Calculated properties

At the r2SCAN meta-GGA level, ordered InP0.5As0.5 (P3m1, trigonal) shows a bulk modulus B_0 of 62 GPa.

At the PET-OMat-S (machine-learned potential) level, FeRh7 (I4/mmm, tetragonal) shows a bulk modulus B_0 of 199 GPa.

According to DFT (PBEsol), Ir7Pb (Fm-3m, cubic) has a bulk modulus B_0 of 324 GPa.

At the r2SCAN meta-GGA level, FeNi2S4 (C2/m, monoclinic) (in the unit cell of FeV2S4) (remark: doubtful) shows a bulk modulus B_0 of 81 GPa.

At the PET-OMat-S (machine-learned potential) level, Mg4LaGe3 (P4/mmm, tetragonal) shows a bulk modulus B_0 of 54 GPa.

According to PET-OMat-S (machine-learned potential), Rh8Co (I4/mmm) has a bulk modulus B_0 of 224 GPa.

According to PET-OMat-S (machine-learned potential), Co3Zn2Al (I4/mmm, tetragonal) has a bulk modulus B_0 of 162 GPa.

At the r2SCAN meta-GGA level, MnRh2Cd4 (P4/mmm, tetragonal) (in the unit cell of MnRh2Ga4) shows a bulk modulus B_0 of 275 GPa.

At the r2SCAN meta-GGA level, HfPdAu (I4mm, tetragonal) shows a bulk modulus B_0 of 176 GPa.

According to SevenNet-0 (machine-learned potential), ZrNi2Ge (P63/mmc, hexagonal) has a bulk modulus B_0 of 151 GPa.

At the DFT (PBEsol) level, ordered Mg0.25Cd0.5Hg0.25S (I-42m, tetragonal) shows a bulk modulus B_0 of 60 GPa.

At the MACE-MPA-0 (machine-learned potential) level, Nb2Ni2In (P4/mbm, tetragonal) shows a bulk modulus B_0 of 168 GPa.

According to DFT (PBEsol), LiBi2NbO6 (R3, rhombohedral) has a bulk modulus B_0 of 66 GPa.

At the r2SCAN meta-GGA level, Ni2PdCuIn8 (P422, tetragonal) shows a bulk modulus B_0 of 85 GPa.

According to PET-OMAD-S (machine-learned potential), HfV3In2C2 (P3m1) has a bulk modulus B_0 of 138 GPa.

According to HSE06 hybrid DFT, Rb2PdNiH6 (P-3m1, trigonal) (in the unit cell of K2PdNiH6) has a bulk modulus B_0 of 36 GPa.

According to PET-OMAD-S (machine-learned potential), Sc8B2N2Se3S (C2/m) has a bulk modulus B_0 of 113 GPa.

According to EAM (force field), Mo5W4Al (P4/mmm, tetragonal) (in the unit cell of Ta5W4Al) has a bulk modulus B_0 of 160 GPa.

At the PET-OMat-S (machine-learned potential) level, Co4ZnGaN2 (P-6m2, hexagonal) shows a bulk modulus B_0 of 186 GPa.

At the rigid-ion Morse (force field) level, LiCaFeO3 (C2, monoclinic) shows a bulk modulus B_0 of 117 GPa.

At the r2SCAN meta-GGA level, Y3PdIn5 (P-62m, hexagonal) shows a bulk modulus B_0 of 76 GPa.

At the r2SCAN meta-GGA level, PdSnS (Pca21, orthorhombic) shows a bulk modulus B_0 of 104 GPa.

According to SevenNet-l3i5 (machine-learned potential), PdNiSn4 (P4/mmm, tetragonal) has a bulk modulus B_0 of 74 GPa.

At the PET-OMat-S (machine-learned potential) level, Li3MgRh4Zn4 (Cm) shows a bulk modulus B_0 of 99 GPa.

According to DFT (PBEsol), Nb5Cu2 (I4/mmm) has a bulk modulus B_0 of 178 GPa.

At the PET-OMat-S (machine-learned potential) level, SrCo6As2 (P4/mmm, tetragonal) shows a bulk modulus B_0 of 89 GPa.

According to PET-OMat-S (machine-learned potential), FeCo9Pd2 (P3m1, trigonal) (in the unit cell of FeCo9Ni2) has a bulk modulus B_0 of 185 GPa.

According to r2SCAN meta-GGA, AgMnO2 (P-1, triclinic) has a bulk modulus B_0 of 124 GPa.

According to r2SCAN meta-GGA, Pt5PbGe (P4/mmm, tetragonal) has a bulk modulus B_0 of 194 GPa.

According to PET-OMat-S (machine-learned potential), Mn2Ga3 (P-3m1) has a bulk modulus B_0 of 88 GPa.

According to PET-OMat-S (machine-learned potential), TiNi5 (P63/mmc, hexagonal) has a bulk modulus B_0 of 186 GPa.

According to DFT-LDA, elemental lithium (Im-3m, cubic) has a bulk modulus B_0 of 15 GPa. As measured, it has a bulk modulus of 11.5 GPa (compressibility).